{"compound": "Fe2Te", "space_group": "#164", "system": "nanosheet, 1-layer-thick film", "method": "rVV10", "remark": "doubtful", "magnetocrystalline anisotropy energy E_MCA (positive favors an easy axis) [meV per atom]": 0.132, "magnetocrystalline anisotropy energy per unit film area (positive for an easy axis) [mJ/m²]": 0.909}
{"compound": "Ga4NP2As", "space_group": "Cm", "system": "Se substituting for P (site 2 of 2), 1 in 8", "method": "TM", "remark": "doubtful: it includes the strain energy of another functional's geometry", "energy of substitution [eV]": 0.08}
{"compound": "Pb8Se5Te3", "space_group": "#12", "method": "DFT (LDA)", "calculated maximum bandgap in the neighbourhood of the Fermi energy [eV]": 0.521, "calculated E_LUMO − E_HOMO [eV]": 0.521}
{"compound": "Ti3VGeSi7", "space_group": "P2", "system": "neutral Ti vacancy (next to 2 Ge, 8 Si and 4 Ti), 36-atom cell, from the pure elements", "method": "hybrid DFT (HSE06)", "remark": "doubtful: it includes the strain energy of another functional's geometry", "E_f [eV]": 4.22}
{"compound": "Co5Pt4", "system": "(110) slab, ~11 Å thick ({100} of the parent cubic lattice), outermost Co replaced by Ni", "method": "DFT (r2SCAN)", "density of states N(E) averaged over approximately EF ± 0.2 eV [states/eV per atom]": 0.972, "spin polarization around the Fermi energy [%]": -68.43, "maximum atom-resolved spin moment [Bohr magnetons]": 2.110}
{"compound": "CsS2Sc(11-20) surface", "space_group": "#194", "system": "5.7 Å slab", "method": "DFT (r2SCAN)", "ionization potential (IP) [eV]": 4.01}
{"compound": "Cu2O3Zn", "space_group": "#59", "method": "vdW-DF3-opt2", "density of states N(E) averaged over approximately EF ± 0.4 eV [states/eV per atom]": 0.334}
{"compound": "Cu4La3S4Te4Y", "space_group": "#1", "method": "hybrid DFT (HSE06)", "modulus of rigidity (Hill average) [GPa]": 32.81, "Young's modulus (Voigt–Reuss–Hill average) [GPa]": 84.19, "YCuSTe–LaCuSTe mixing energy (P21/c endmembers as reference) [meV per atom]": 2.233, "Hill-averaged Poisson ratio": 0.283, "longitudinal sound speed in the polycrystalline material [km/s]": 4.160, "polycrystalline shear wave velocity [km/s]": 2.288}